Computed values

NbS2F2 in P-1, neutral S interstitial, 30-atom cell by PBEsol0 -> calculated widest gap near the Fermi level 3.121 eV, calculated gap between filled and empty levels 3.121 eV
LaPd₄Zn in Cmmm, #65, neutral Zn vacancy defect (VZn), 36-atom simulation cell, with respect to the elemental phases by PBEsol -> formation energy 2.38 eV
LuBiO₄ in C2/c, #15, neutral He at an interstitial site (Heᵢ), 24 atoms/cell by HSE06 -> largest shift of a host atom 0.146 Å
HfPtTe₄ in P3̄m1, #164 by HSE06 (remark: doubtful) -> density of states within about 0.4 eV of the Fermi level 0.155 states/eV per atom
FeN₄ (iron tetranitride) in P1̄, #2 by PBEsol+SOC -> density of states within about 0.2 eV of the Fermi level 0.327 states/eV per atom, largest spin moment on one atom 0.129 μB, largest orbital moment on one atom, in size 0.003 μB
In₂O₃ (indium oxide) in C2/m, #12, (0 0 1)-oriented surface, d_slab = 19.8 Å by HSE06@PBE -> calculated band gap 2.30 eV [expt.: bulk In2O3 (bixbyite): band gap = 2.7 eV (approximate, at zone centre, ARPES)]
Al5PSb4 in Imm2 by PBEsol -> formation energy -0.17 eV/atom
SrMg6Sn2 in P4/mmm, Sb substituting for Sn, 1 in 8 by vdW-DF2 (remark: doubtful) -> density of states within about 0.4 eV of the Fermi level 0.380 states/eV per atom